Calculated properties

[PBE0] Pb2SnTiO6 (#99), +2.4% uniaxial strain parallel to [110]: computed band gap E_g = 3.96 eV
[HSE06] PbSnSSe (#25), -3% uniaxial strain parallel to [001]: computed band gap E_g = 0.00 eV
[PBE] Fe2Pt3Ni3 (P4mm), -2% biaxial strain in the (001) plane: computed band gap E_g = 0.00 eV
[r2SCAN] LiPdAl2 (#225), pressurized to 5 GPa: computed band gap E_g = 0.00 eV
[PBEsol] ordered Hf0.25Zr0.75N (#65), -0.8% (010) biaxial strain: computed band gap E_g = 0.00 eV
[PBEsol] Ru2HgSi (#123), +1.2% uniaxial strain parallel to [110]: computed band gap E_g = 0.00 eV
[PBE] Mg4SnSiO8 (P2/m), at 6 GPa: computed band gap E_g = 3.68 eV
[GW (G₀W₀@PBE)] MgZnO2 (Pmn21): computed band gap E_g = 3.41 eV [measured: Mg0.5Zn0.5O (alloy): band gap = 4.5 eV (film)]
[PBEsol] Cd3SeTe2 (Imm2), at 2 GPa: computed band gap E_g = 0.59 eV
[HSE06] c-boron monophosphide: computed band gap E_g = 2.03 eV [measured: band gap = 2.0 eV (zinc blende)]
[LDA] β-carborundum: computed band gap E_g = 1.32 eV [measured: band gap = 2.2 eV (β (cubic, diamond-type))]
[PBE] ilmenite-type zinc metasilicate (#148), +1.5% strain along the [1-100] axis, no transverse cell relaxation: computed band gap E_g = 3.44 eV